When Si5CSn4 [R3m] (+0.5% biaxial strain in the (11-20) plane) is calculated with LDA, the N(E) within ~0.2 eV of E_F is 0.082 states/eV per atom. When Be2Zn3SSe4 [I-4m2] is calculated with GW (G0W0 from r2SCAN), the theoretical bandgap energy is 3.35 eV. When BaBiSe2F [P4/nmm] (+1.5% uniaxial strain along [110]) is calculated with HSE06, the theoretical smallest direct gap is 1.102 eV, the elastic strain energy is 1.505 meV atom⁻¹ and the uniaxial tensile stress (negative in compression) is 1.242 GPa. When PbSn2ZnSe4 [P2/m] is calculated with HSE06, the N(E) within ~0.2 eV of E_F is 0.038 states/eV per atom. We ran r²SCAN on Na2Zn2AsP [P-4m2] and found that its cell volume per atom is 19.5 Å^3/atom. We ran r2SCAN+rVV10 on carbon dioxide (CO2) [Pbcn] (at 3 GPa) and found that its CBM effective mass is 0.78 m_e. When CuAgAl2S3Te [Cm] is calculated with PBEsol (remark: doubtful), the hole eff. mass (directional harmonic avg.) is 0.502 m_e. We ran PET-MAD-S 1.6 (machine-learned potential) on Ti8SiGeC4S2 [Imm2] and found that its cell volume per atom is 12.8 Å^3/atom. We ran PET-MAD-S 1.6 (machine-learned potential) on potassium hexafluorotantalate (KTaF6) [P42/mcm] and found that its G_Hill is 3.34 GPa, its modulus of elasticity (Hill average) is 9.57 GPa, its elastic modulus C11 is 31.15 GPa, its elastic modulus C12 is 25.90 GPa, its elastic modulus C13 is 18.11 GPa and its elastic modulus C33 is 32.90 GPa. When GaBN2 [P-6m2] (at 2 GPa) is calculated with LDA (remark: doubtful: it relaxed to a cell whose proportions differ from the given one's by over 8%), the cell volume per atom is 11.4 Å^3/atom. When RbKZrCl6 [I-4] is calculated with r²SCAN, the G_Hill is 4.99 GPa, the modulus of elasticity (Hill average) is 13.23 GPa, the elastic modulus C11 is 22.79 GPa, the elastic modulus C12 is 5.91 GPa and the elastic modulus C13 is 9.37 GPa. When Mo2Ru3 [P3m1] (at 8 GPa) is calculated with MACE-MPA-0 (machine-learned potential), the cell volume per atom is 14.3 Å^3/atom. When In4GaAs3Sb2 [Imm2] (+2.25% biaxial strain in the (010) plane) is calculated with PBEsol, the N(E) within ~0.2 eV of E_F is 0.545 states/eV per atom, the elastic strain energy is 9.667 meV atom⁻¹ and the half-trace of the in-plane stress tensor (compression negative) is 2.741 GPa. When CoPt2Pd [P4/mmm] (spins 90° spiral) is calculated with PBEsol, the net magnetization is 0.00 Bohr magnetons per atom. We ran LDA on MnPSiO [Pmc21] and found that its net magnetization is 0.90 Bohr magnetons per atom. We ran TM on ScAl2 [P6/mmm] and found that its enthalpy of formation is -0.46 eV/atom. Experiment gives ScAl2 (Fd-3m) a formation enthalpy of -141.6 kJ/mol (reaction calorimetry). When MoIr2Co [Ama2] (+2% uniaxial strain along [100]) is calculated with r²SCAN, the longest Mo bond length in the first coordination shell is 2.750 Å and the average lateral strain is -0.460 %. When TaNi7 [Fm-3m] (-1.5% uniaxial strain along [110]) is calculated with r²SCAN (remark: doubtful), the spin polarisation in the vicinity of the Fermi level is -76.71 %, the maximum atom-resolved spin moment is 0.985 μB, the elastic strain energy is 2.252 meV atom⁻¹ and the uniaxial tensile stress (negative in compression) is -4.211 GPa. When Mn4Co2SiGe [P-4m2] is calculated with PET-OMat-S (machine-learned potential), the incompressibility is 198 GPa. We ran MACE-MPA-0 (machine-learned potential) on Ca2IrBiO6 [R-3] and found that its min. optical phonon freq. at Γ (imag. as negative) is 113.2 1/cm. When Li3MgO [Pm-3m] is calculated with PBEsol, the incompressibility is 38 GPa. When Cs3InBr6 [Fm-3m] (on the lattice of Cs3BiBr6) is calculated with r²SCAN, the average nearest-neighbor distance ⟨d_NN⟩ is 3.131 Å and the mean bond length between the In site and its 6 nearest neighbours is 2.710 Å. We ran vdW-DF2 on VMoS4 [C2/m] and found that its N(E) within ~0.4 eV of E_F is 0.595 states/eV per atom. We ran GFN1-xTB (tight binding) on GeSi13 [Cm] and found that its cell volume per atom is 22.1 Å^3/atom. When MoRu2Co [Pmm2] is calculated with PBEsol, the enthalpy of formation is 0.00 eV/atom. We ran WC on Ta2Ga [I4/mmm] (on the lattice of Ta2Cd) and found that its N(E) within ~0.2 eV of E_F is 0.962 states/eV per atom and its ⟨v_F⟩ is 3.227 10⁵ m/s. We ran PET-OMat-S (machine-learned potential) on Sc8Sn4TeSe3 [R-3m] and found that its G_Hill is 25.42 GPa, its modulus of elasticity (Hill average) is 67.15 GPa, its elastic modulus C11 is 85.93 GPa, its elastic modulus C12 is 46.82 GPa, its elastic modulus C13 is 49.90 GPa and its elastic modulus C33 is 99.02 GPa. We ran PBEsol on BaCaTi2O6 [Amm2] (-1.5% biaxial strain in the (010) plane) and found that its cell volume per atom is 11.8 Å^3/atom. When MgLu3Rh3Zn2 [Amm2] is calculated with HSE06, the N(E) within ~0.2 eV of E_F is 0.378 states/eV per atom. When VFe2Pt2 [C2/m] (-2% uniaxial strain along [010]) is calculated with r²SCAN (remark: doubtful), the theoretical bandgap energy is 0.00 eV. We ran r²SCAN on LaSO [Cmce] and found that its CBM effective mass is 0.67 m_e. We ran r²SCAN on MoSi7C8 [P3m1] and found that its theoretical bandgap energy is 0.00 eV.